We ran HSE06 on r2SCAN geometries on a Zn atom (bonded to 4 O; 3.60 Å from the defect) at an O vacancy holding two H (charge +2; as one H on metal and a hydroxyl; the missing O was bonded to 2 In and 2 Zn; nearest metals In at 2.0 Å, Zn at 2.5 Å, In at 2.8 Å, Zn at 3.1 Å and Zn at 3.5 Å) in amorphous oxide with a metal composition of In:Ga:Zn = 1:1:2 (remark: such values missed their lab check; a learned potential made the glass) and found that its quadrupole coupling C_Q of ⁶⁷Zn is 20.2 MHz.
When a NaCl-type MgO–BeO superlattice with (001) orientation (alternating 2 and 1 cation planes, zero stress) is calculated with LDA (remark: not checked against measurements; the rock-salt cell is probably only metastable; functionals give different forms of the rock-salt cell), the energy relative to 0.667 rock-salt MgO + 0.333 wurtzite BeO is 391.1 meV per formula unit.
When the fragmentation of surface-bound SiHN(C(CH3)(NCH3))(CH3) into SiH and N,N'-dimethylacetamidinate (Me-amd) adsorbates on IrSi(011) with silicon termination (lattice constants b < a < c) (Me-amd: N,N'-dimethylacetamidinate) is calculated with RPBE//rev-vdW-DF2 (remark: not checked against measurements), the reaction energy (each species adsorbed separately) is 0.16 eV.
When the gas-phase reaction Ir(acac)(CO)2 → Ir(CO)2 + acac (acac: acetylacetonate) is calculated with ωB97M-V//PBE0-D3(BJ) in PySCF (remark: not checked against measurements; spin-orbit coupling is treated only roughly), the reaction enthalpy at 298 K is 410.3 kJ/mol.
When an O atom (bonded to 2 In, 1 Ga and 1 Zn; 3.07 Å from the defect) at an O vacancy holding two H (charge +2; as one H on metal and a hydroxyl; the missing O was bonded to 2 In and 2 Zn; nearest metals In at 2.0 Å, In at 2.2 Å, Zn at 2.2 Å, Zn at 2.3 Å and Ga at 3.4 Å) in a-InGaZnO4 (low density, 5.24 g/cc) is calculated with LAK on r2SCAN geometries (remark: such values missed their lab check; a learned potential made the glass; the sign means little, as η is near 1), the quadrupole coupling C_Q of ¹⁷O is -2.23 MHz.
We ran ωB97M-V//ωB97X-D3(BJ) on the gas-phase dissociation SbH2(SMe)⁺ → SbH(SMe) + H⁺ (remark: not checked against measurements) and found that its dissociation energy at 0 K is 7.57 eV.
When a shorted capacitor of tetragonal (P4mm) KNbO3 (001) between Pd(001) electrodes (17 cation planes thick, ending in KO, fcc Pd strained to fit the film, abrupt single-domain model) is calculated with PBEsol on r2SCAN+rVV10 geometries (remark: not checked against measurements), the out-of-plane electric field in the film (negative if it opposes the polarization) is -2.1 MV/cm.
We ran r2SCAN+rVV10 on the etch step (*O)2(*SiH)SiH + F2(g) → (*O)(*SiH)SiHF + *OF (F2 breaking the Si-O back bond; O inserted in two of its back bonds) on (2×1)-reconstructed Si(100) surface with each dimer atom capped by a single H (A_cell = 1.18 nm²) (remark: not checked against measurements) and found that its reaction energy (from the separated reactants to the product) is -1.81 eV.
When the gas-phase dissociative ionization e⁻ + AlCl2(OH) → AlCl(OH) + Cl⁺ + 2 e⁻ is calculated with B2GP-PLYP-D3(BJ)//ωB97X-D3(BJ) (remark: not checked against measurements), the thermochemical threshold energy at 0 K is 17.85 eV.
When an O atom (neighbours Ga at 1.80 Å (which has 4 O), Zn at 1.95 Å (5 O), Ga at 2.10 Å (6 O); 2.88 Å from the defect) at interstitial H (charge -1; as H on metal; nearest metals In at 1.9 Å, In at 2.0 Å, Ga at 2.8 Å, Ga at 3.0 Å and In at 3.5 Å) in amorphous In-Ga-Zn oxide (In:Ga:Zn = 3:2:1) is calculated with HSE06 on r2SCAN geometries (remark: such values missed their lab check; a learned potential made the glass; the structure isn't a minimum in HSE06; usually not the lowest form at this charge), the quadrupole coupling C_Q of ¹⁷O is -3.75 MHz and the field-gradient asymmetry η is 0.71.
When the reaction TaCl2* → TaCl* + Cl* on Al-terminated Al3Ta(110) is calculated with RPBE//rev-vdW-DF2 (remark: this method puts whole depositions too far uphill), the reaction energy (each species adsorbed separately) is 0.24 eV.
When an In atom (neighbours O at 1.95, 2.03, 2.04 and 2.07 Å; nearest metal In at 3.12 Å; 4.68 Å from the defect) at an O vacancy (charge +1; the missing O was bonded to 2 In and 1 Ga; nearest metals Ga at 1.9 Å, In at 2.0 Å, In at 2.7 Å, In at 3.3 Å and In at 3.5 Å) in amorphous In-Ga oxide (In:Ga = 2:1) is calculated with LAK on r2SCAN geometries (remark: not checked against measurements; a learned potential made the glass; it may ionize in a larger cell; the isotropic part lacks core polarization; this form is never the stable one in HSE06), the isotropic ¹¹⁵In hyperfine coupling is 46.0 MHz, the principal ¹¹⁵In hyperfine value (smallest in size) is 44.6 MHz, the principal ¹¹⁵In hyperfine value (middle in size) is 45.2 MHz and the principal ¹¹⁵In hyperfine value (largest in size) is 48.0 MHz.
We ran PBEsol on r2SCAN+rVV10 geometries on a free-standing (101) film of 6 cation layers cut from rutile (P42/mnm) TiO2 (2×1 cell, with 1 H2O taken up on each face per 50 Å² cell) (remark: the same calculation in r2SCAN+rVV10 missed its lab check) and found that its surface energy (mean of both faces, relative to the crystal and free H2O at 0 K) is 0.68 J/m² and its energy change from the bare film (per H2O taken up, negative if favorable) is -1.409 eV.
When the etch step H(g) → H (on its neighbour Si), with the surface's Ge-Si parted (the first reaction of H• near the Ge-Si back bond of (*Si)2(*SiH)GeH) on Si0.5Ge0.5(100)-(2×1), with one H on each dimer atom (at a site where one Si atom starts bonded to Si at 2.35, Ge at 2.38, Ge at 2.40, Ge at 2.41 Å, 1.22 nm² cell) is calculated with HSE06-D3(BJ)//r2SCAN+rVV10 with a ωB97M-V cluster correction (remark: not checked against measurements; one random arrangement of the alloy), the reaction energy (from the separated reactants to the product) is -1.14 eV.
When acetylacetone (enol) adsorbed on amorphous Si3N4 with 4.3 NH2 and 4.3 NH per nm² (1.16 nm² cell) is calculated with transition-state theory on r2SCAN+rVV10 (remark: not checked against measurements; one patch of a glass that a learned potential made; the slab has a lower form), the Arrhenius activation energy of molecular desorption (250 °C) is 0.60 eV, the log10 of the prefactor of molecular desorption in s⁻¹ (250 °C) is 17.4, the log10 of the rate constant of molecular desorption in s⁻¹ (150 °C) is 10.2, the log10 of the rate constant of molecular desorption in s⁻¹ (250 °C) is 11.6, the log10 of the rate constant of molecular desorption in s⁻¹ (350 °C) is 12.5 and the log10 of the rate constant of molecular desorption in s⁻¹ (450 °C) is 13.1.
We ran transition-state theory on PBE0-D3(BJ) on the gas-phase reaction Sc(OtBu)3 + H2O → Sc(OH)(OtBu)2 + tBuOH (remark: not checked against measurements; the saddle lies below the separated products; the reactants first form a complex; the barrier from the reactants' complex may be much higher) and found that its log10 of the rate per molecule in s⁻¹ under 100 Pa of the co-reactant (200 °C) is 6.7 and its log10 of the rate per molecule in s⁻¹ under 100 Pa of the co-reactant (400 °C) is 6.5.
We ran r2SCAN + Landauer transport on the asymmetric 43.2° grain boundary (5 -8 4)/(-10 -2 1) (Σ35) in CsCl-type RuAl (remark: this method missed its lab check on pure metals' clean boundaries; a form of nearly equal energy has another resistance) and found that its specific resistance is 1.50 fΩ m², its mean electron reflection probability (incident from the (5 -8 4) grain) is 67.6 %, its mean electron reflection probability (incident from the (-10 -2 1) grain) is 65.4 % and its Landauer conductance per area is 0.4444 ×10¹⁵ S/m².
We ran r2SCAN+rVV10 on HCl on am-SiO2 with a surface Si-CH3 concentration of 4.1×10¹⁴ cm⁻² (adsorbed without dissociation, 0.69/nm²) (remark: one small patch, and a learned potential made the glass) and found that its shortest hydrogen bond (Cl-H···O, from the adsorbate's H to the acceptor) is 1.95 Å and its largest change in Cl-H bond length on adsorption is 0.020 Å.
When the reaction H2O* + O* → 2 OH* on Mo(110) precovered with 10.7 O per nm² (1.12 nm² cell) is calculated with harmonic transition-state theory on r2SCAN+rVV10//rev-vdW-DF2 (remark: the same calculation in rev-vdW-DF2 missed its lab check on clean surfaces' barriers; the layer has a lower arrangement that the search missed), the log10 of the backward rate constant in s⁻¹ (300 °C, per site at unit coverages) is 5.2.
When a Cl atom (bonded to Ta, and to Al of the surface; Cl-Ta 2.72 Å, Cl-surface Al 2.31 Å) of intact adsorbed TaCl5 on amorphous Al2O3 with a surface fluorine density of 7.2 nm⁻² (areal coverage of 0.90 per square nanometer) is calculated with r2SCAN+rVV10 (remark: one small patch, and a learned potential made the glass; the surface is metastable, as it has a lower form; a bond of the surface opens), the height above the adsorbate-free surface's top heavy atom is -1.2 Å.
We ran CCSD(T)//ωB97X-D3(BJ) on the process InF(NH2)2(g) + e⁻ → In(NH2)2(g) + F⁺(g) + 2e⁻ (remark: not checked against measurements) and found that its thermochemical threshold energy at 0 K is 22.28 eV.
When an F atom (bonded to Hf; accepting an H bond from O) of intact adsorbed HfF4 on a-HfO2 (6.7 OH/nm²) (areal coverage of 0.84 per square nanometer) is calculated with r2SCAN ΔSCF on r2SCAN+rVV10 geometries (remark: its lab check passed, but had no case like this; one small patch, and a learned potential made the glass), the core-level F 1s binding energy (from the vacuum level of the adsorbate-free surface, calibrated to one measured line) is 689.31 eV.
We ran r2SCAN on Sn on Ga's site with added H near the interface of amorphous Al2O3 on amorphous InGaZnO4 (2.5 Å into the amorphous InGaZnO4 from interface 1) (remark: one site in one model; includes a wider rearrangement of the stack; not checked against measurements) and found that its binding energy (positive if bound) relative to interstitial H 4.7 Å into the amorphous InGaZnO4 (Fermi level at the VBM of amorphous InGaZnO4) is -0.31 eV, its binding energy (positive if bound) relative to interstitial H 4.7 Å into the amorphous InGaZnO4 (Fermi level at mid-gap of amorphous InGaZnO4) is -0.31 eV and its binding energy (positive if bound) relative to interstitial H 4.7 Å into the amorphous InGaZnO4 (Fermi level at the CBM of amorphous InGaZnO4) is -0.31 eV.
When a 5-layer stack of MoS2 in AbA BcB CaC AbA BcB stacking (sites lettered from the bottom, anions in capitals) is calculated with optB86b-vdW (remark: not checked against measurements), the spacing between the facing atomic planes of layers 1 and 2 (from the bottom) is 3.036 Å, the spacing between the facing atomic planes of layers 2 and 3 (from the bottom) is 3.034 Å, the spacing between the facing atomic planes of layers 3 and 4 (from the bottom) is 3.034 Å and the spacing between the facing atomic planes of layers 4 and 5 (from the bottom) is 3.036 Å.